{"compound": "B migrating along the Si⁴⁺-O-Si⁴⁺ bridge in amorphous SiO2 (model G, site 1, Si-O-Si bond angle 117°)", "method": "HSE", "formation energy relative to the atom in crystalline Si [eV]": 2.30, "energy change in the hop [eV]": 0.427, "migration barrier [eV]": 1.49}
{"compound": "a Σ3(111) grain boundary in Mo", "method": "LDA (VASP, on a learned potential's structure)", "boundary energy [J/m²]": 2.05}
{"compound": "Σ13(510) molybdenum grain boundary with S substituted at the spacious site and one C atom in interstitial void 1", "method": "PET-MAD (a learned potential)", "segregation energy per defect [eV]": -1.42, "boundary energy [J/m²]": -0.115, "excess volume [Å]": 1.07}
{"compound": "C hopping along NH(for O)-Si⁴⁺-O at a Si(001)/SiO2 interface, model A (around 4: Si-O-Si 126° and 162°) at +6.0% strain", "method": "PET-MAD (a learned potential)", "energy change in the hop [eV]": 1.35, "migration barrier [eV]": 2.51}
{"compound": "substitutional Ga on Si site 1 of plane 2, with 4 Si nearest neighbors, in sample 1 of an amorphous Ti0.33Si0.67 contact to Si", "method": "a tunnelling model on r2SCAN (VASP, relaxed)", "log10 of the contact resistivity in Ω cm²": -9.20}
{"compound": "B for Si in plane 2 (site 2, with 1 Ti and 3 Si as neighbours) at a contact of amorphous Ti0.50Si0.50 on Si, sample 16", "method": "HSE06 with spin–orbit coupling", "segregation energy from the bulk [eV]": -0.724, "shift of the electron barrier [eV]": 0.117}
{"compound": "Σ3(111) grain boundary in Rh with Si at interstitial site 1", "method": "PET-MAD (a learned potential)", "segregation energy per defect [eV]": -0.156, "boundary energy [J/m²]": -0.35, "excess volume [Å]": 1.65}
{"compound": "Σ11(332) grain boundary in Mo with S in hole 3 and S for its tight atom", "method": "PET-MAD (a learned potential)", "segregation energy per defect [eV]": -2.34, "excess volume [Å]": 1.12}
{"compound": "Si(110)/SiO2 interfacial Pb hop (path Si(0)-C-CH2, Si(1+) replaced by C, O replaced by CH2, model A, entry #46, Si-Si 2.36 Å, Si-O-Si 146 deg, strain +1.4%)", "method": "PET-MAD (a learned potential)", "energy change in the hop [eV]": -0.075, "migration barrier [eV]": 1.41}
{"compound": "substitutional Sb on Si site 1 of plane 2, with 4 Si nearest neighbors, in sample 2 of an amorphous Co0.50Si0.50 contact to Si", "method": "r2SCAN (VASP, relaxed)", "segregation energy from the bulk [eV]": -0.964, "shift of the electron barrier [eV]": -0.344, "volume added by the dopant [Å³]": 7.97}
{"compound": "Σ19(116) grain boundary in Mo with O in hole 1 and O in hole 2 and O for its tight atom", "method": "PET-MAD (a learned potential)", "segregation energy per defect [eV]": -2.34, "excess volume [Å]": 0.777}
{"compound": "a-Ti0.50(Si,Ge)0.50/Si0.5Ge0.5 contact sample #17 with Si-site In (plane 1, site #1, neighbors 1 × Ti, 1 × Ge, 3 × Si)", "method": "r2SCAN (VASP, relaxed)", "segregation energy from the bulk [eV]": -0.79, "shift of the electron barrier [eV]": 0.168, "volume added by the dopant [Å³]": 8.64}